[transition-state theory on PBE0-D3(BJ)] gas-phase reaction Te(NHtBu)2 → Te(NH2)(NHtBu) + Me2C=CH2 (remark: not checked against measurements): lg(k∞/s⁻¹) at T = 200 °C = -14.9, lg(k∞/s⁻¹) at T = 300 °C = -9.9, lg(k∞/s⁻¹) at T = 400 °C = -6.4
[transition-state theory on r2SCAN-D4//ωB97M-V] the gas-phase reaction MoHI3 → MoI2 + HI (remark: not checked against measurements; the products need a change of spin): lg(k∞/s⁻¹) at T = 200 °C = -13.9, lg(k∞/s⁻¹) at T = 300 °C = -9.0, lg(k∞/s⁻¹) at T = 400 °C = -5.5
[transition-state theory on r2SCAN-D4//PBE0-D3(BJ)] gas-phase reaction Ga(NEt2) → Ga(NHEt) + C2H4 (remark: not checked against measurements; a lower saddle may have been missed): lg(k∞/s⁻¹) at T = 200 °C = -15.8, lg(k∞/s⁻¹) at T = 300 °C = -10.7, lg(k∞/s⁻¹) at T = 400 °C = -7.1
[transition-state theory on ωB97M-V//PBE0-D3(BJ)] gas-phase reaction V(NiPr2)4 → VH(NiPr2)3 + iPrN=CMe2 (remark: not checked against measurements): lg(k∞/s⁻¹) at T = 200 °C = -9.7, lg(k∞/s⁻¹) at T = 300 °C = -5.7, lg(k∞/s⁻¹) at T = 400 °C = -2.9
[transition-state theory on CCSD(T)//PBE0-D3(BJ)] the gas-phase reaction AgEt → AgH + C2H4 (remark: not checked against measurements): lg(k∞/s⁻¹) at T = 200 °C = -12.5, lg(k∞/s⁻¹) at T = 300 °C = -8.0, lg(k∞/s⁻¹) at T = 400 °C = -4.9
[transition-state theory on PBE0-D3(BJ)] gas-phase reaction Hf(NHiPr)(NMe2)3 → HfH(NMe2)3 + HN=CMe2 (remark: not checked against measurements; the saddle lies below the separated products): lg(k∞/s⁻¹) at T = 200 °C = -4.4, lg(k∞/s⁻¹) at T = 300 °C = -1.4, lg(k∞/s⁻¹) at T = 400 °C = 0.8
[transition-state theory on r2SCAN-D4//PBE0-D3(BJ)] gas-phase reaction Hf(NEtMe)(OMe)3 → HfH(OMe)3 + MeN=CHMe (remark: not checked against measurements; the saddle lies below the separated products): lg(k∞/s⁻¹) at T = 200 °C = -5.3, lg(k∞/s⁻¹) at T = 300 °C = -2.2, lg(k∞/s⁻¹) at T = 400 °C = 0.1
[transition-state theory on CCSD(T)//PBE0-D3(BJ)] gas-phase reaction Si(NHiPr)(NMe2)3 → Si(NH2)(NMe2)3 + propene (remark: not checked against measurements): lg(k∞/s⁻¹) at T = 200 °C = -19.3, lg(k∞/s⁻¹) at T = 300 °C = -13.6, lg(k∞/s⁻¹) at T = 400 °C = -9.6
[transition-state theory on ωB97M-V//PBE0-D3(BJ)] gas-phase reaction VO(OiPr)3 → V(O)H(OiPr)2 + Me2CO (remark: not checked against measurements): lg(k∞/s⁻¹) at T = 200 °C = -7.4, lg(k∞/s⁻¹) at T = 300 °C = -3.6, lg(k∞/s⁻¹) at T = 400 °C = -0.9
[transition-state theory on PBE0-D3(BJ)] gas-phase reaction SnH3Et → SnH2 + C2H6 (remark: not checked against measurements): lg(k∞/s⁻¹) at T = 200 °C = -10.1, lg(k∞/s⁻¹) at T = 300 °C = -5.9, lg(k∞/s⁻¹) at T = 400 °C = -3.0
[transition-state theory on ωB97M-V//PBE0-D3(BJ)] gas-phase reaction SbH2(NEt2) → SbH + HNEt2 (remark: not checked against measurements; the products need a change of spin): lg(k∞/s⁻¹) at T = 200 °C = -5.4, lg(k∞/s⁻¹) at T = 300 °C = -2.2, lg(k∞/s⁻¹) at T = 400 °C = 0.1
[transition-state theory on PBE0-D3(BJ)//ωB97M-V] the gas-phase reaction SeHCl → Se + HCl (remark: not checked against measurements; the products need a change of spin): lg(k∞/s⁻¹) at T = 200 °C = -8.5, lg(k∞/s⁻¹) at T = 300 °C = -4.7, lg(k∞/s⁻¹) at T = 400 °C = -2.0
[transition-state theory on CCSD(T)//PBE0-D3(BJ)] gas-phase reaction ZnHF → Zn + HF (remark: not checked against measurements): lg(k∞/s⁻¹) at T = 200 °C = -16.3, lg(k∞/s⁻¹) at T = 300 °C = -11.0, lg(k∞/s⁻¹) at T = 400 °C = -7.3
[transition-state theory on r2SCAN-D4//PBE0-D3(BJ)] the gas-phase reaction Nb(OMe)5 → NbH(OMe)4 + HCHO (remark: not checked against measurements; the saddle lies below the separated products): lg(k∞/s⁻¹) at T = 200 °C = -8.8, lg(k∞/s⁻¹) at T = 300 °C = -4.9, lg(k∞/s⁻¹) at T = 400 °C = -2.2
[transition-state theory on PBE0-D3(BJ)] gas-phase reaction Nb(NtBu)(NEt2)3 → Nb(NtBu)H(NEt2)2 + EtN=CHMe (remark: not checked against measurements; the saddle lies below the separated products): lg(k∞/s⁻¹) at T = 200 °C = -6.4, lg(k∞/s⁻¹) at T = 300 °C = -3.0, lg(k∞/s⁻¹) at T = 400 °C = -0.6
[transition-state theory on CCSD(T)//PBE0-D3(BJ)] gas-phase reaction BiH2(NMe2) → BiH3 + MeN=CH2 (remark: not checked against measurements): lg(k∞/s⁻¹) at T = 200 °C = -16.4, lg(k∞/s⁻¹) at T = 300 °C = -11.2, lg(k∞/s⁻¹) at T = 400 °C = -7.5
[transition-state theory on PBE0-D3(BJ)] gas-phase reaction SeHBr → Se + HBr (remark: not checked against measurements; the products need a change of spin): lg(k∞/s⁻¹) at T = 200 °C = -9.0, lg(k∞/s⁻¹) at T = 300 °C = -5.0, lg(k∞/s⁻¹) at T = 400 °C = -2.3
[transition-state theory on ωB97M(2)//PBE0-D3(BJ)] gas-phase reaction BH2(iPr) → BH3 + propene (remark: not checked against measurements; the saddle lies below the separated products): lg(k∞/s⁻¹) at T = 200 °C = 3.7, lg(k∞/s⁻¹) at T = 300 °C = 5.6, lg(k∞/s⁻¹) at T = 400 °C = 6.7
[transition-state theory on ωB97M(2)//PBE0-D3(BJ)] gas-phase reaction SiH3(NHtBu) → SiH3(NH2) + Me2C=CH2 (remark: not checked against measurements): lg(k∞/s⁻¹) at T = 200 °C = -19.5, lg(k∞/s⁻¹) at T = 300 °C = -13.6, lg(k∞/s⁻¹) at T = 400 °C = -9.5
[transition-state theory on r2SCAN-D4//PBE0-D3(BJ)] gas-phase reaction TiH(OtBu)3 → Ti(OtBu)2 + tBuOH (remark: not checked against measurements; the saddle lies below the separated products; the program warned about an electronic state; the products need a change of spin): lg(k∞/s⁻¹) at T = 200 °C = -13.3, lg(k∞/s⁻¹) at T = 300 °C = -8.5, lg(k∞/s⁻¹) at T = 400 °C = -5.1
[transition-state theory on ωB97M-V//PBE0-D3(BJ)] the gas-phase reaction BH2(nPr) → BH + C3H8 (remark: not checked against measurements): lg(k∞/s⁻¹) at T = 200 °C = -30.2, lg(k∞/s⁻¹) at T = 300 °C = -22.6, lg(k∞/s⁻¹) at T = 400 °C = -17.3
[transition-state theory on ωB97M-V//PBE0-D3(BJ)] the gas-phase reaction Nb(NtBu)(OiPr)3 → Nb(NtBu)(OH)(OiPr)2 + propene (remark: not checked against measurements): lg(k∞/s⁻¹) at T = 200 °C = -15.0, lg(k∞/s⁻¹) at T = 300 °C = -9.9, lg(k∞/s⁻¹) at T = 400 °C = -6.3
[transition-state theory on PBE0-D3(BJ)] gas-phase reaction ZnMe(tBu) → ZnHMe + Me2C=CH2 (remark: not checked against measurements): lg(k∞/s⁻¹) at T = 200 °C = -7.4, lg(k∞/s⁻¹) at T = 300 °C = -3.6, lg(k∞/s⁻¹) at T = 400 °C = -1.0
[transition-state theory on CCSD(T)//PBE0-D3(BJ)] gas-phase reaction ZnCl(NEtMe) → ZnHCl + MeN=CHMe (remark: not checked against measurements): lg(k∞/s⁻¹) at T = 200 °C = -5.7, lg(k∞/s⁻¹) at T = 300 °C = -2.4, lg(k∞/s⁻¹) at T = 400 °C = 0.0
[transition-state theory on CCSD(T)//PBE0-D3(BJ)] gas-phase reaction PH2(NHMe) → PH + MeNH2 (remark: not checked against measurements; the products need a change of spin): lg(k∞/s⁻¹) at T = 200 °C = -12.6, lg(k∞/s⁻¹) at T = 300 °C = -8.0, lg(k∞/s⁻¹) at T = 400 °C = -4.9
[transition-state theory on ωB97M(2)//PBE0-D3(BJ)] gas-phase reaction AlH2(OEt) → AlH + EtOH (remark: not checked against measurements): lg(k∞/s⁻¹) at T = 200 °C = -20.0, lg(k∞/s⁻¹) at T = 300 °C = -14.2, lg(k∞/s⁻¹) at T = 400 °C = -10.0
[transition-state theory on ωB97M-V//PBE0-D3(BJ)] gas-phase reaction ZnCl(NEt2) → ZnHCl + EtN=CHMe (remark: not checked against measurements): lg(k∞/s⁻¹) at T = 200 °C = -6.4, lg(k∞/s⁻¹) at T = 300 °C = -2.9, lg(k∞/s⁻¹) at T = 400 °C = -0.4
[transition-state theory on PBE0-D3(BJ)] gas-phase reaction CrO2(OiPr)2 → CrO2(OH)(OiPr) + propene (remark: not checked against measurements): lg(k∞/s⁻¹) at T = 200 °C = -10.1, lg(k∞/s⁻¹) at T = 300 °C = -5.9, lg(k∞/s⁻¹) at T = 400 °C = -2.9
[transition-state theory on r2SCAN-D4//PBE0-D3(BJ)] gas-phase reaction SbH2(NEtMe) → SbH + HNEtMe (remark: not checked against measurements; the products need a change of spin): lg(k∞/s⁻¹) at T = 200 °C = -3.6, lg(k∞/s⁻¹) at T = 300 °C = -0.7, lg(k∞/s⁻¹) at T = 400 °C = 1.4
[transition-state theory on ωB97M-V//PBE0-D3(BJ)] the gas-phase reaction Sn(tBu)(NMe2)3 → SnH(tBu)(NMe2)2 + MeN=CH2 (remark: not checked against measurements): lg(k∞/s⁻¹) at T = 200 °C = -13.0, lg(k∞/s⁻¹) at T = 300 °C = -8.4, lg(k∞/s⁻¹) at T = 400 °C = -5.1
[transition-state theory on ωB97M-V//PBE0-D3(BJ)] gas-phase reaction Ti(OiPr)4 → Ti(OH)(OiPr)3 + propene (remark: not checked against measurements): lg(k∞/s⁻¹) at T = 200 °C = -13.5, lg(k∞/s⁻¹) at T = 300 °C = -8.6, lg(k∞/s⁻¹) at T = 400 °C = -5.2
[transition-state theory on PBE0-D3(BJ)] the gas-phase reaction Lu(OEt)3 → Lu(OH)(OEt)2 + C2H4 (remark: not checked against measurements): lg(k∞/s⁻¹) at T = 200 °C = -17.0, lg(k∞/s⁻¹) at T = 300 °C = -11.6, lg(k∞/s⁻¹) at T = 400 °C = -7.9